Computed values

Rb$_4$Sr$_2$ZrNbO$_7$N (space group Pc, #7)
functional: r2SCAN
electronic permittivity by r2SCAN: 3.69

CsZr$_6$Nb$_6$Ge$_{12}$Sb$_8$Te$_4$ (space group Fmmm, #69)
functional: r²SCAN+rVV10
energy of formation: -0.6 eV/atom

ZrPd2Pt (space group Cmcm)
functional: r2SCAN
energy of formation: -1.0 eV/atom

Ba2SrTa2O5N2 (space group I4/mmm)
functional: r2SCAN
shear modulus: 75 GPa
Young's modulus: 189 GPa

wolfram (W) (space group Pm$\bar{3}$n, #223), (100) surface plane
functional: the study of adsorption in HSE06 (starting from r²SCAN's structures)
adsorption energy of H by HSE06: -1.05 eV
adsorption energy of Cl by HSE06: -2.29 eV
adsorption energy of H less that of Cl by HSE06: 1.24 eV

Tm6Ni13Zn3 (space group R-3m)
functional: r2SCAN
density: 9.81 g/cm³
energy above competing phases: 80 meV/atom
states at Fermi level: 0.41 per eV per atom

WSi (space group P213)
functional: r2SCAN
energy of formation: -0.2 eV/atom

palladium gallium silicide (Pd$_2$GaSi) (space group P2$_1$/m, #11)
functional: r2SCAN
net moment: 0.0 μB/atom

intermetallic Mn$_4$Fe$_{10}$Hg$_3$ (space group P$\bar{4}$m2, #115)
functional: r2SCAN
largest atomic moment: 3.75 μB
magnetisation: 0.00 T
size of the spin polarisation at Fermi level: 0.00 %
lead of parallel spins over the best other order: -39 meV per magnetic atom

intermetallic CuAgAu$_2$ (space group P4/mmm, #123)
functional: r2SCAN
bulk modulus: 140 GPa

intermetallic MgNi$_2$Ga (space group Fm$\bar{3}$m, #225)
functional: r2SCAN
density: 7.01 g/cm³
energy above competing phases: 42 meV/atom
cohesive energy: 3.77 eV/atom
states at Fermi level: 0.56 per eV per atom

Ba$_2$(BO$_3$)I (space group P$\bar{3}$m1, #164)
functional: HSE06
computed band gap: 5.3 eV